First-principles data

polar orthorhombic (Pca21) HfO2 with Si on 6.25% of the cation sites, (111) film at -2% biaxial strain, one quasi-random Hf30Si2O64 cell, uniform polarization reversal through the tetragonal structure / r2SCAN+rVV10 (remark: the tetragonal structure is distorted) / mean anion displacement relative to the cations 0.424 angstrom / path-averaged effective charge of an anion -1.93 e
Al(CH2CHCH2)(C2H5)2* dissociation into Al(CH2CHCH2)(C2H5)* and C2H5* on the Al/Co-terminated CoAl(110) surface / rev-vdW-DF2 (remark: this method missed its lab check; close to its periodic image, so may depend on the cell's size; the barrier may be far too high, as the path may not begin at the reactant's lowest pose; the path may not begin at the reactant's pose) / transition-state energy referenced to the vapour-phase reactant -2.51 eV